| Crystal | Space group | System | Method | Remark | Result |
|---|---|---|---|---|---|
| amorphous gallium zinc oxide with an atomic Ga:Zn ratio of 2:1 | - | O atom (bonded to 2 Ga and 2 Zn; 3.78 Å from the defect) at an O vacancy (charge 0; the missing O was bonded to 2 Ga and 1 Zn; nearest metals Ga at 1.4 Å, Zn at 1.7 Å, Ga at 1.8 Å, Zn at 3.3 Å and Ga at 3.5 Å) | LAK on r2SCAN geometries | such values missed their lab check; a learned potential made the glass | electric quadrupole coupling constant C_Q of the O-17 nucleus -2.54 MHz |
| zinc-blende GaP | F-43m | Ge migration by the interstitial mechanism, path: the lowest for long-range travel, charge 0 | DFT-r2SCAN | a rival form or path lies close; not checked against measurements | diffusion barrier at -1.5% volume change under isotropic (hydrostatic) strain 0.917 eV; diffusion barrier at +1.5% volume change under isotropic (hydrostatic) strain 0.910 eV; migration energy at -2% biaxial strain in the (001) plane for the most favorable orientation 1.086 eV; migration energy at +2% biaxial strain in the (001) plane for the most favorable orientation 0.989 eV; lowest migration barrier over all orientations with uniaxial stress along [110] giving -1% strain 0.947 eV; lowest migration barrier over all orientations with uniaxial stress along [110] giving +1% strain 0.909 eV |
| planar-constrained hexagonal h-Zn0.67Mg0.33O doped with Sc on 8.33% of cation sites and charge-balanced by 4.17% cation vacancies | - | stress-free, one quasi-random Zn26Mg16Sc4O48 cell | DFT-r2SCAN | not checked against measurements | total energy difference with respect to the wurtzite phase -0.1 meV per formula unit |
| amorphous In-Ga-Zn-O (In:Ga:Zn = 2:1:1) | - | In atom (bonded to 6 O; 3.12 Å from the defect) at interstitial H (charge +1; as a hydroxyl; nearest metals In at 2.5 Å, In at 2.5 Å, Ga at 2.5 Å, Ga at 2.5 Å and In at 2.9 Å) | DFT-r2SCAN | such values missed their lab check, which had only other elements; a learned potential made the glass | ¹¹⁵In quadrupolar coupling constant C_Q -181 MHz; η_Q 0.59 |
| gas-phase dissociative electron attachment e⁻ + NiMe2(tmeda) → NiMe2⁻ + tmeda | - | tmeda: tetramethylethylenediamine | ωB97M-V//ωB97X-D3(BJ) | not checked against measurements | thermochemical threshold E_th(0 K) 0.13 eV |
| gas-phase e⁻ + SnH3(hmds) → [SnH3]⁺ + hmds + 2 e⁻ (dissociative electron-impact ionization) | - | hmds: bis(trimethylsilyl)amido | B2GP-PLYP-D3(BJ)//ωB97X-D3(BJ) | not checked against measurements | thermochemical threshold E_th(0 K) 11.14 eV |
| bixbyite In2O3 | Ia-3 | N on O's site, charge -1, no free-carrier scattering, 1e20 defects/cm³ | r2SCAN + T-matrix and Boltzmann transport | this method missed its lab check on dopants that give free carriers; the defect's scattering is probably a little low | average defect scattering rate of 0.5 THz phonons from the force-constant difference alone 0.0032 ns⁻¹; average defect scattering rate of 1 THz phonons from the force-constant difference alone 0.051 ns⁻¹; average defect scattering rate of 1.5 THz phonons from the force-constant difference alone 0.27 ns⁻¹; average defect scattering rate of 2 THz phonons from the force-constant difference alone 0.95 ns⁻¹; average defect scattering rate of 3 THz phonons from the force-constant difference alone 5.5 ns⁻¹; average defect scattering rate of 4 THz phonons from the force-constant difference alone 10 ns⁻¹ |
| Pca2₁ Hf0.5Zr0.5O2 with Y on 6.25% and W on 3.12% of the cation sites | - | stress-free, one quasi-random Zr15Hf14Y2WO64 cell, uniform polarization reversal with the polar and spacer layers swapping roles | r2SCAN+rVV10 | - | volume per cation site at the transition state 33.96 Å³; computed bandgap (at the transition state) 3.23 eV |
| amorphous In-Ga-Zn oxide (In:Ga:Zn = 3:1:1) | - | O atom (neighbours In at 2.20 Å (which has 6 O), In at 2.25 Å (6 O), In at 2.34 Å (6 O), In at 2.44 Å (4 O); 3.35 Å from the defect) at an O vacancy holding one H (charge -1; as H on metal; the missing O was bonded to 4 In; nearest metals In at 2.2 Å, In at 2.3 Å, In at 2.5 Å, In at 2.6 Å and Ga at 3.5 Å) | DFT-r2SCAN | such values missed their lab check; a learned potential made the glass; it may ionize in a larger cell; metals trap two of the electrons, and in HSE06 such forms are almost never as stable as charge +1; the sign means little, as η is near 1 | electric quadrupole coupling constant C_Q of the O-17 nucleus 2.50 MHz; η_Q 0.82 |
| AlH2(Me-amd) on Al/Sc-terminated Al3Sc(111) | - | Me-amd: N,N'-dimethylacetamidinate | r2SCAN+rVV10//rev-vdW-DF2 | the same calculation in rev-vdW-DF2 missed its lab check on binding energies; some starts fell apart, so it may be short-lived | harmonic Gibbs free energy of adsorption at 10 Pa and 200 °C 0.03 eV |
| ZrSiO4 | I41/amd | F on O's site next to interstitial H, charge +1, spin 1/2, about C1 symmetry, nucleus: O with 1 Si at 1.61 Å and 2 Zr at 2.21 to 2.23 Å, 2.21 Å from the atom with the most spin | PBEsol on HSE06 geometries | this charge is never the stable one; the sign means little, as η is near 1 | eQV_zz/h at the ¹⁷O nucleus -2.39 MHz |
| 4H-carborundum | No. 186 | nearest-neighbor Va_C–Ge_Si pair, on the hexagonal site of Si and the quasi-cubic site of C, net spin 0 μB at charge +2 and 1 μB at charge +1 | DFT-HSE06 | such values missed their lab check | emission bandwidth at 0 K for hole capture by a center of charge +1 0.40 eV |
| wurtzite ZnO | P63mc | Si on Zn's site next to interstitial H, net spin 1 μB at charge +2 and 0 μB at charge +1 | DD-r2SCAN | one charge is never the lowest (negative U); the pair isn't bound at some charges | ΔQ (+2/+1) 2.77 amu^½ Å; maximum ionic displacement between the +2 and +1 charge states 0.53 Å |
| alpha-Al2O3 | R-3c | Zn on Al's site next to a vacancy of Al, charge -2, spin 1, about C1 symmetry, nucleus: O with 2 Al at 1.85 to 1.90 Å and 1 Zn at 2.12 Å, 3.25 Å from the atom with the most spin | PBEsol on HSE06 geometries | - | ¹⁷O isotropic hyperfine coupling constant -13.1 MHz; ¹⁷O dipolar hyperfine coupling T (A∥ = a_iso + 2T) -42.5 MHz; eQV_zz/h at the ¹⁷O nucleus -9.47 MHz; local spin population from Voronoi analysis 0.597 electrons |
| extra La atom in amorphous SiO2 with one OH group per six Si | - | charge +1, mean over cells | PBEsol on r2SCAN geometries | not checked against measurements; the glass is a bond-switching model; charge or spin leaves the guest in some cells; a saddle is unconfirmed; a lower path may be missing | migration barrier over 10 Å from the lowest-energy site 4.31 eV |
| beta-trisilicon tetranitride | No. 176 | nearest-neighbor Hf_Si–B_Si pair, charge 0, spin 1/2, about Cs symmetry, nucleus: N with 1 B at 1.56 Å and 2 Si at 1.73 to 1.74 Å, 2.5 Å from the atom with the most spin, mean of 2 alike | DFT-HSE06 | - | a_iso(¹⁴N) 4.84 MHz; ¹⁴N dipolar HFCC A_dip (A∥ = A_iso + 2A_dip) 2.68 MHz; e²Qq/h (¹⁴N) -2.45 MHz; quadrupolar asymmetry parameter η_Q 0.38; local spin population from Voronoi analysis 0.045 electrons; s-orbital spin population in the atom's PAW sphere 0.002 electrons |